Compound & System & Theory & Remark & ¹⁷O C_Q [MHz] & Asymmetry parameter η of the electric field gradient tensor \\
\hline
non-crystalline InGaZnO$_4$ formed by cooling at 3 kelvin per picosecond & O atom (bonded to 1 In, 1 Ga and 2 Zn; 3.02 Å from the defect) at interstitial H (charge -1; as H on metal; nearest metals Zn at 1.6 Å, Ga at 2.0 Å, Zn at 2.2 Å, Zn at 2.8 Å and Ga at 2.9 Å) & r2SCAN & such values missed their lab check; a learned potential made the glass; usually not the lowest form at this charge & 1.64 & 0.84 \\